DFT results

At the LAK ΔSCF on r2SCAN geometries level, an Al atom (bonded to 4 O at 1.77 to 1.82 Å; 2.1 Å from the defect's centre; 2.5 Å into the amorphous Al2O3 from the electrode's outer plane) at an O vacancy (3.9 Å into the amorphous Al2O3 from the electrode's outer plane) in a stack of amorphous Al$_2$O$_3$ sandwiched between Mo(110) electrodes with 6.2 additional O atoms/nm² (remark: atoms' shifts narrowly missed their lab check; one small model of the interface; the stack has a lower, rebuilt form; includes a wider rearrangement of the stack; the frozen core made Al's shifts 12% off in test molecules) shows an Al 2p binding energy shift with respect to the same atom without the defect of 0.25 eV. According to HSE06 ΔSCF on r2SCAN geometries, the (Al$_{Si}$ + C$_{O}$) complex in quartz (SiO$_2$) (No. 154) (charge +1, atom: Al with 3 O at 1.67 to 1.93 Å and 1 C at 2.00 Å, part of the defect) (remark: such values missed their lab check, which had only other elements) has a ΔE$_B$(Al 2p) relative to Al_Si (q = -1) of 2.81 eV. According to r2SCAN ΔSCF, an Al atom (bonded to 5 O at 1.76 to 2.00 Å; 2.2 Å from the defect's centre; 4.0 Å into the amorphous Al2O3 from the electrode's outer plane) at an O vacancy (3.9 Å into the amorphous Al2O3 from the electrode's outer plane) in a stack of TiN(001)/a-Al$_2$O$_3$/TiN(001) stack with 5.2 extra O atoms per nm² (remark: atoms' shifts narrowly missed their lab check; one small model of the interface; the stack has a lower, rebuilt form; the shift's zero is unsure by a few tenths of an eV; the frozen core made Al's shifts 12% off in test molecules) has an Al 2p CLS vs. the mean BE 3–5.5 Å from the metal in defect-free a-Al$_2$O$_3$ of 0.08 eV. At the PBEsol ΔSCF on HSE06 geometries level, an Al atom (bonded to 5 O at 1.78 to 1.95 Å; 1.9 Å into the amorphous Al2O3 from the interface) in a stack of all-amorphous Al$_2$O$_3$-on-InGaZnO$_4$ stack (remark: atoms' shifts narrowly missed their lab check; one small model of the interface; the frozen core made Al's shifts 12% off in test molecules) shows a ΔE$_B$(Al 2p) referenced to the average line position inside the a-Al$_2$O$_3$ layer of -0.29 eV, an Al 2p BE shift due to initial-state effects, relative to the average BE inside the a-Al$_2$O$_3$ layer of -0.25 eV and an electronic relaxation contribution to the Al 2p BE shift from the average over interior aluminum atoms of the amorphous Al$_2$O$_3$ of -0.04 eV. At the HSE06 ΔSCF on r2SCAN geometries level, the (Al$_{Si}$ + V$_{C}$) complex in 4H-SiC (No. 186) (4H polytype, charge +1, on the C site with 4 Si at 1.89 Å and the Si site with 4 C at 1.88 to 1.89 Å, atom: Al with 3 C at 1.93 Å, part of the defect) (remark: such values missed their lab check, which had only other elements) shows a ΔE$_B$(Al 2p) relative to Al_Si (q = -1) of 1.63 eV. According to r2SCAN ΔSCF, O on N's site next to interstitial H in wurtzite AlN (P63mc) (charge 0, atom: Al with 1 H at 1.69 Å, 3 N at 1.89 to 1.94 Å and 1 O at 2.02 Å, 1.7 Å from the defect) (remark: such values missed their lab check, which had only other elements) has a change in aluminum 2p binding energy from its perfect-crystal value of 0.42 eV, an initial-state component of the aluminum 2p XPS chemical shift, referenced to the defect-free host of 0.47 eV and a final-state term of the Al 2p CLS (referenced to the defect-free bulk) of -0.05 eV. According to HSE06 ΔSCF, an Al atom (bonded to 4 O at 1.72 to 1.88 Å; 3.9 Å from the defect's centre; 4.7 Å into the amorphous Al2O3 from the interface) at interstitial H (charge +1; 5.1 Å into the amorphous Al2O3 from the interface) in a stack of all-amorphous Al$_2$O$_3$-on-SiO$_2$ stack (remark: atoms' shifts narrowly missed their lab check; one small model of the interface; includes a wider rearrangement of the stack; the frozen core made Al's shifts 12% off in test molecules) has an Al 2p binding energy shift with respect to the same atom without the defect of 0.33 eV. According to HSE06 ΔSCF, an Al atom (bonded to 4 N at 1.83 to 2.29 Å; 2.7 Å from the defect's centre; 1.7 Å into the Al0.25Ga0.75N from the interface at the N face (000-1) of GaN) at an N vacancy (charge +3; 0.9 Å into the GaN from the interface at the N face (000-1) of GaN) in a stack of commensurately strained Al$_{0.25}$Ga$_{0.75}$N on (0001) GaN (remark: atoms' shifts narrowly missed their lab check; one small model of the interface; the alloy is an ordered stand-in; the frozen core made Al's shifts 12% off in test molecules) has an Al 2p binding energy shift with respect to the same atom without the defect of 1.64 eV.